Calculated properties

rutile TiO2 (space group P42/mnm), Pd on Ti's site, net spin 0 μB at charge 0 and 1 μB at charge -1 / DD-r2SCAN (remark: depends on the cell's size) / offset ΔQ of the potential energy curve minima for charge states 0 and -1: 1.58 amu^½ Å / largest atomic displacement between the 0 and -1 charge states: 0.13 Å
silicon-I, Ge_Si–C_i center, net magnetization 1 μB (q = +1), 0 μB (q = 0) / r²SCAN / offset ΔQ of the potential energy curve minima for charge states +1 and 0: 0.82 amu^½ Å / largest atomic displacement between the +1 and 0 charge states: 0.07 Å
zinc blende gallium arsenide (space group F-43m), Ir_Ga center, net magnetization 0 μB (q = +2), 1 μB (q = +1) / HISS / offset ΔQ of the potential energy curve minima for charge states +2 and +1: 2.57 amu^½ Å / largest atomic displacement between the +2 and +1 charge states: 0.12 Å
As_Ga near the HfO2/GaAs(110) interface, 7.1 Å into the GaAs from interface 2, lower (110) GaAs surface against HfO2, 4 As nearest neighbours / HSE (remark: one site in one model; one charge is only metastable; this method missed its lab check; includes rebonding) / total mass-weighted displacement, 0/-2: 13.1 amu^½ Å